First-principles data

Compound & Symmetry & System & Functional & Remark & Result \\
\hline
CsLaNi4P4 & P4/nmm & - & r2SCAN, from the Fermi surface & - & direction-averaged plasma frequency 4.03 eV \\
Ca4LaBiTa2O12 & P1 & - & HSE06 & - & theoretical minimum direct band gap 5.02 eV \\
KTe$_2$ & Pmma & - & r2SCAN+rVV10, for its lowest face & - & specific surface energy 0.27 J m⁻²; surface ionization energy 4.22 eV \\
CaMg4SnBi2 & R-3m & pair: Bi Sn & PET-MAD scaled to r2SCAN, in a cluster expansion on structures that the potential relaxed and DFT didn't & - & order–disorder transition temperature from an MLIP-based cluster expansion scaled to DFT 2540 K; energy of ordering from an MLFF-trained cluster expansion scaled to density functional theory 54 meV atom⁻¹ \\
Na$_2$AuAs & Cmcm & - & r2SCAN+rVV10 & - & shear modulus μ 19 GPa; Young's modulus E 49 GPa \\
V3Ru5CuGe & R-3m & - & r2SCAN & - & calculated density 10.01 g/cm³; energy relative to competing phases -15 meV atom⁻¹; atomization energy per atom 5.67 eV per atom; DOS at E$_F$ 0.19 per eV per atom \\
YHF$_2$ & Fm$\bar{3}$m & - & r2SCAN & - & magnetization M 0.00 μB per atom \\
Sr$_2$AuO$_3$ & C2/m & - & HSE06 & - & theoretical minimum direct band gap 2.17 eV; theoretical SOC-corrected band gap 1.97 eV \\
Hf$_2$TiNb$_3$O$_9$N$_3$ & P2$_1$ & - & HSE06, of the electrons alone, at long wavelengths & - & index of refraction 2.500; birefringence 0.146 \\
MgHgSi(110) surface & F$\bar{4}$3m & - & r2SCAN & - & electron work function 3.97 eV \\
LiCuAl$_4$ & P4/mmm & - & r2SCAN & - & r2SCAN resistivity of a square wire of width 8 nm at 300 K 21.7 μΩ·cm \\
BaLaSn$_2$O$_6$ & R32 & - & r2SCAN+rVV10 & - & calculated density 7.00 g/cm³; energy relative to competing phases 169 meV atom⁻¹; atomization energy per atom 5.58 eV per atom; DOS at E$_F$ 0.10 per eV per atom \\
LiMg$_4$HgSi(100) surface & P4/mmm & - & r2SCAN & - & electron work function 3.38 eV \\
Ti$_2$Nb$_3$MoC$_6$ & C2/m & - & r2SCAN & - & calculated density 7.00 g/cm³; energy relative to competing phases 44 meV atom⁻¹; atomization energy per atom 7.33 eV per atom; DOS at E$_F$ 0.37 per eV per atom \\
Sr2FeCrAsO3 & P4/nmm & - & HSE06 & - & theoretical minimum direct band gap 1.30 eV \\
ordered K$_{0.5}$Na$_{0.5}$GaSb$_4$ & Pmn2$_1$ & - & HSE06 & - & theoretical E$_g$ 0.73 eV \\
MgPo & Fm-3m & - & r2SCAN & - & shear modulus μ 29 GPa; Young's modulus E 70 GPa \\
Lu3S4 & Cmmm & - & r2SCAN, from the Fermi surface & - & direction-averaged plasma frequency 4.01 eV \\
alpha-ThSi2-type lanthanum disilicide & - & - & r2SCAN & - & average volume per atom 21.9 Å³ per atom \\
Cu$_2$ZnSiTeS$_3$ & Cm & - & r2SCAN & - & formation enthalpy -0.52 eV per atom \\
Na7Cr4O8 & P-3m1 & wavelength: 633, thickness: 10 & r2SCAN & - & red–green coordinate a* 25; CIE 1976 colour parameter b* -4; C*$_{ab}$ 26; solar absorptance of a flat surface 52 %; T$_{vis}$ (daylight, 10 nm thick film) 76 %; color coordinate difference a* − b* 29 \\
Y$_2$Sc$_2$Te$_3$Se$_2$S$_2$ & P$\bar{1}$ & - & r2SCANh & - & formation enthalpy -1.79 eV per atom \\
Sc$_3$V$_5$N & P4/mmm & - & r2SCAN & the magnetic order is undecided & maximum local magnetic moment 1.97 μ_B; magnetisation μ$_{0M}$ 0.00 T; absolute DOS spin polarization at E$_F$ 0.00 % \\
MgAl14O18(NO3)2(OH)6 & R-3 & - & r2SCAN+rVV10 & - & calculated density 3.29 g/cm³; energy relative to competing phases 61 meV atom⁻¹; atomization energy per atom 5.62 eV per atom \\
Th2P3S & Pmma & wavelength: 633, thickness: 10 & r2SCAN & - & CIE 1976 colour parameter b* -9; C*$_{ab}$ 9; solar absorptance of a flat surface 56 %; T$_{vis}$ (daylight, 10 nm thick film) 43 %; width of the photon-energy interval showing hyperbolic behaviour 1.10 eV; variation of reflectance R with polarisation at 633 nm 11 points \\
Be$_3$PdTe$_4$ & P4$_2$/mmc & temperature: 300 & Boltzmann equation in r2SCAN+rVV10 & - & orientation-averaged phonon thermal conductivity at 300 K from r²SCAN Boltzmann transport calculations 21.37 W/mK; lowest directional κ$_L$ at 300 K (r2SCAN+vdW) 7.32 W/mK; maximum-to-minimum directional phonon thermal conductivity ratio at 300 K from vdW-corrected r²SCAN 3.9; mode-averaged phonon linewidth normalized by frequency at 300 K in r2SCAN with van der Waals corrections 0.3 %; fraction of the phonon thermal conductivity carried by interband tunneling at 300 K (r2SCAN BTE) 0.67 % \\
KBiTi$_2$O$_6$ & P4mm & - & r2SCAN & - & B$_0$ 73 GPa \\
Sn4AsSe3 & R-3m & - & r2SCAN+rVV10 & - & average volume per atom 25.9 Å³ per atom \\
Ta4C3 & P63/mmc & spin-orbit: if heavy & the bands' velocities (r2SCAN, with PBEsol's spin-orbit correction) & - & plasma frequency (r2SCAN, with any SOC correction) 3.04 eV \\
MgGe$_2$B$_{12}$ & C2/m & - & r2SCAN+rVV10 & - & average volume per atom 9.6 Å³ per atom \\
TiNiSb$_2$ & P$\bar{3}$m1 & - & PBEsol & - & magnetization M 0.00 μB per atom \\
Gd$_2$Si$_2$O$_7$ (gadolinium pyrosilicate) & Fd$\bar{3}$m & - & HSE06 & - & theoretical E$_g$ 5.99 eV \\